Simulation summary

Crystal, Space group, Case, Method, Isotropic part of the ¹⁷O hyperfine tensor [MHz], "Oxygen-17 anisotropic hyperfine constant b, defined by A∥ = a + 2b [MHz]", Electric quadrupole interaction constant eQV_zz/h of O-17 [MHz], Voronoi spin population of the atom [electrons]
α-quartz silicon dioxide, #154, "defect pair of C substituting for O and Mg substituting for Si, charge -1, spin 1/2, about C1 symmetry, nucleus: O with 1 C at 1.40 Å and 1 Si at 1.60 Å, 1.4 Å from the atom with the most spin", DD-PBE0 on HSE06 geometries, -13.9, -15.8, -9.79, 0.087